PBEsol predicts that Nb at the (530)[001] Σ17 symmetric tilt GB in bcc Mo (1 solute atom per 0.87 nm²) (remark: the same calculation in r2SCAN missed its lab check) has a segregation energy at the most stable site, relative to a substitutional site in bulk Mo (negative = favorable segregation) of -0.17 eV.

r2SCAN gives S at the coincidence interface of Mo(110) with TiN(001) (one solute atom per 0.84 nm², matched at 12:10 surface cells, rotated by 26.2°, TiN strained by -1.9% and -4.1%) (remark: not checked against measurements; an idealized interface, with no sites tried inside the TiN) a segregation energy at the most stable site, relative to a substitutional site in bulk Mo (negative = favorable segregation) of -3.48 eV.